We ran DFT (r2SCAN) on CoFe₃Ni₆Pd₂ (P4mm) ((110) in-plane biaxial strain of +1.5%) and found that its density of states within about 0.4 eV of the Fermi energy is 0.621 states/eV per atom, its DOS spin polarization near EF is -48.19 %, its largest on-site spin moment is 3.321 Bohr magnetons, its E_strained − E_unstrained is 6.221 meV/atom and its mean in-plane stress σ∥ (positive = tensile) is 5.552 GPa.

We ran DFT (PBEsol) on lanthanum monosilicate (C2/c) and found that its minimum optical phonon frequency ω_min at the Γ point (imaginary modes negative) is 50.95 cm⁻¹, its direction-averaged optical dielectric constant is 3.595 and its zero-frequency electronic refractive index (directional average) is 1.896. Experimentally, La2SiO5 (P21/c) has a refractive index of 1.875 (at 589 nm, greatest principal value).

When corundum-type Mg4Ta2O9 (P-3c1) (+1.5% biaxial strain in the (0001) plane, other dimensions held) is calculated with hybrid DFT (HSE06), the average nearest-neighbor distance is 1.981 Å, the minimum distance from Ta to its nearest neighbors is 1.906 Å and the maximum first-shell Ta–neighbour separation r_max is 2.121 Å.

We ran HSE06+D3(BJ) on molybdenum(IV) sulfide (P6₃mc) and found that its calculated energy gap is 0.0 eV.

We ran hybrid DFT (HSE06) on AlNbRu₄ (F-43m) and found that its formation enthalpy is 0.0 eV atom⁻¹.

We ran DFT (r2SCAN) on FeGaIr₂ (Fm-3m) (under an applied pressure of 6 GPa) (remark: doubtful) and found that its Debye temperature derived from elastic moduli is 332.9 K.

When PtF2 (Pa-3) is calculated with DFT (PBEsol), the formation enthalpy is -0.6 eV atom⁻¹.

When Al2B6N5P3 (P3m1) (+2% uniaxial strain along [1-100]) is calculated with TM, the median ħω of optical transitions is 6.989 eV.

When Al₇Pt₅Ti₂ (Cmmm) is calculated with PET-OMat-S (machine-learned potential), the bulk modulus K is 160 GPa.

When TaZrTi2O8 (P422) is calculated with DFT (PBEsol), the average volume per atom is 10 Å³/atom.

When CMo₂NTi₂ (Imm2) (under biaxial strain of -4.5% in the (100) plane, other dimensions fixed) is calculated with optB88-vdW, the calculated energy gap is 0.0 eV.

When CoHf₆Se₂ (P-62m) is calculated with PBEsol+DMFT, the calculated energy gap is 0.0 eV.

When ordered In₀.₇₅Ga₀.₂₅Lu (P4/mmm) is calculated with PET-OMAD-S (machine-learned potential), the average volume per atom is 23 Å³/atom.

When CrCu₂Se₄ (P-42m) is calculated with hybrid DFT (HSE06), the calculated smallest valence-to-conduction band gap at the same k-point is 0.859 eV.

When Mg₂O₇Zn₅ (Imm2) (ordered Imm2 structure with 48% unlike-atom pairs) is calculated with DFT (r2SCAN), the relative energy taking the Imm2 atomic ordering with 29% unlike-species pairs as zero is -2.982 meV/atom.

We ran MACE-MPA-0 (machine-learned potential) on BaCu₂Pt₃ (P6/mmm) and found that its average volume per atom is 19 Å³/atom.